According to r2SCAN+rVV10 shifted to the HSE06 gap, monoclinic K2Dy2NpSe6 (space group #12) has a long-wavelength limit of the optical refractive index n∞ of 2.25, an ε_inf of 5.07, a n at 589 nm of 2.40, a long-wavelength Δn of 0.200, a birefringence Δn at 589 nm of 0.279 and a lowest photon energy with direct absorption coefficient α_dir ≥ 1 μm⁻¹ of 2.72 eV. According to r2SCAN shifted to the HSE06 gap, monoclinic KNdPdO3 (space group #12) has a long-wavelength limit of the optical refractive index n∞ of 2.15, an ε_inf of 4.61, a n at 589 nm of 2.25, a long-wavelength Δn of 0.288, a birefringence Δn at 589 nm of 0.381 and a lowest photon energy with direct absorption coefficient α_dir ≥ 1 μm⁻¹ of 2.97 eV. According to r2SCAN shifted to the HSE06 gap, monoclinic Li5BrO6 (space group #12) has a long-wavelength limit of the optical refractive index n∞ of 1.84, an ε_inf of 3.39, a n at 589 nm of 1.88, a long-wavelength Δn of 0.013, a birefringence Δn at 589 nm of 0.016 and a reciprocal dispersive power of 29. According to r2SCAN+U shifted to the HSE06 gap, monoclinic CoRuF5 (space group #15) has a long-wavelength limit of the optical refractive index n∞ of 1.68, an ε_inf of 2.84, a n at 589 nm of 1.72, a long-wavelength Δn of 0.054, a birefringence Δn at 589 nm of 0.057 and a lowest photon energy with direct absorption coefficient α_dir ≥ 1 μm⁻¹ of 2.70 eV. At the r2SCAN shifted to the HSE06 gap level, triclinic CaBi6O4(PO4)4 (space group #2) shows a long-wavelength limit of the optical refractive index n∞ of 2.02, an ε_inf of 4.06, a n at 589 nm of 2.06, a long-wavelength Δn of 0.049, a birefringence Δn at 589 nm of 0.055 and a reciprocal dispersive power of 32. At the r2SCAN shifted to the HSE06 gap level, rhombohedral Li3SrTcN3 (space group #148) shows a long-wavelength limit of the optical refractive index n∞ of 2.81, an ε_inf of 7.89, a n at 589 nm of 3.02, a long-wavelength Δn of 0.310, a birefringence Δn at 589 nm of 0.207 and a lowest photon energy with direct absorption coefficient α_dir ≥ 1 μm⁻¹ of 1.67 eV. According to r2SCAN+rVV10 shifted to the HSE06 gap, cubic Sr4GeAs4 (space group #218) has a long-wavelength limit of the optical refractive index n∞ of 2.90, an ε_inf of 8.42, a n at 589 nm of 3.68, a lowest photon energy with direct absorption coefficient α_dir ≥ 1 μm⁻¹ of 1.77 eV, a theoretical energy difference ΔE (absorption onset minus band gap) of 0.36 eV and a lowest photon energy with direct absorption coefficient α_dir ≥ 10 μm⁻¹ of 2.13 eV. At the r2SCAN shifted to the HSE06 gap level, TiVSe3 (space group R-3) shows a long-wavelength limit of the optical refractive index n∞ of 4.29, an ε_inf of 18.4, a n at 589 nm of 3.06, a long-wavelength Δn of 0.134, a birefringence Δn at 589 nm of 0.640 and a lowest photon energy with direct absorption coefficient α_dir ≥ 1 μm⁻¹ of 1.02 eV. At the r2SCAN+rVV10 shifted to the HSE06 gap level, monoclinic C20H22N2O10S2Zn (space group #12) shows a long-wavelength limit of the optical refractive index n∞ of 1.78, an ε_inf of 3.17, a n at 589 nm of 1.84, a long-wavelength Δn of 0.388, a birefringence Δn at 589 nm of 0.455 and a reciprocal dispersive power of 17. At the r2SCAN+rVV10 shifted to the HSE06 gap level, Sn4TeSe3 (space group Pm) shows a long-wavelength limit of the optical refractive index n∞ of 4.03, an ε_inf of 16.2, a n at 589 nm of 5.26, a long-wavelength Δn of 0.233, a birefringence Δn at 589 nm of 0.773 and a lowest photon energy with direct absorption coefficient α_dir ≥ 1 μm⁻¹ of 1.26 eV. According to r2SCAN shifted to the HSE06 gap, monoclinic CsNpF5 (space group #15) has a long-wavelength limit of the optical refractive index n∞ of 1.39, an ε_inf of 1.93, a n at 589 nm of 1.40, a long-wavelength Δn of 0.038, a birefringence Δn at 589 nm of 0.040 and a reciprocal dispersive power of 73. At the r2SCAN+rVV10 shifted to the HSE06 gap level, orthorhombic Ba3TaP3O (space group #62) shows a long-wavelength limit of the optical refractive index n∞ of 2.61, an ε_inf of 6.82, a n at 589 nm of 3.41, a long-wavelength Δn of 0.328, a birefringence Δn at 589 nm of 1.011 and a lowest photon energy with direct absorption coefficient α_dir ≥ 1 μm⁻¹ of 1.98 eV.